Computed values

IrCuCa3O6 [No. 15], (010) surface plane, outermost layer Ca2O2, subsurface Ca by DFT (r2SCAN) -> tensile surface stress averaged over directions 2.1 N/m
Nb2ZrC3 [No. 71], (001) surface plane, outermost layer a half-occupied layer of ZrC, subsurface NbC by DFT (r2SCAN) -> tensile surface stress averaged over directions 2.2 N/m
IrP3O9 [P-1], (01-1) surface, ending in O over P by DFT (r2SCAN) -> tensile surface stress averaged over directions 0.3 N/m
Heusler GaNbCo2, (100) surface plane, outermost layer a half-occupied layer of Co, subsurface NbGa by DFT (r2SCAN) -> tensile surface stress averaged over directions 3.0 N/m
AlPtPr [No. 62], (100) surface plane, outermost layer Pr, subsurface Al by DFT (r2SCAN) -> tensile surface stress averaged over directions 1.7 N/m
Nb3Sc2Si4 [No. 62], (100) surface plane, outermost layer a half-occupied layer of Sc, subsurface Si by DFT (r2SCAN) -> tensile surface stress averaged over directions 1.2 N/m
AlCo2Si2 [No. 164], (01-11) surface plane, outermost layer Si, subsurface Co by DFT (r2SCAN) -> tensile surface stress averaged over directions 1.4 N/m
monoclinic Co2NiSe4, (001) surface plane, outermost layer a half-occupied layer of Se, subsurface a half-occupied layer of Ni, a half-occupied layer of Se and Co by DFT (r2SCAN) -> tensile surface stress averaged over directions 1.1 N/m
Bi4Au3Nd3 [No. 220], (100) surface plane, outermost layer a half-occupied layer of Nd2Au2, subsurface 2 Bi by r2SCAN+rVV10 (remark: 4f levels left out) -> tensile surface stress averaged over directions 1.1 N/m
CaMg2Sb2 [P-3m1], (10-11) surface, ending in Mg over Sb by r2SCAN+rVV10 -> tensile surface stress averaged over directions 0.4 N/m
Sc2SbTe [No. 194], (0001) surface plane, outermost layer a half-occupied layer of Te, subsurface Sc by r2SCAN+rVV10 -> tensile surface stress averaged over directions -0.1 N/m
Ta2Ba3O8 [No. 166], (0001) surface plane, outermost layer Ba, subsurface 3 O by DFT (r2SCAN) -> tensile surface stress averaged over directions 0.8 N/m
NiCaGe [No. 129], (100) surface plane, outermost layer a half-occupied layer of NiCaGe, subsurface NiCaGe by DFT (r2SCAN) -> tensile surface stress averaged over directions 1.0 N/m
Cr3GaZn2Te8 [No. 166], (01-12) surface plane, outermost layer a half-occupied layer of Cr2Te4, subsurface Zn by r2SCAN+rVV10 -> tensile surface stress averaged over directions 0.4 N/m
beta-manganese pyrovanadate, (111) surface plane, outermost layer O, subsurface O by r2SCAN+U -> tensile surface stress averaged over directions 0.5 N/m
Fe2CuSr3O8 [No. 47], (001) surface plane, outermost layer a half-occupied layer of CuO, subsurface O by DFT (r2SCAN) -> tensile surface stress averaged over directions 2.2 N/m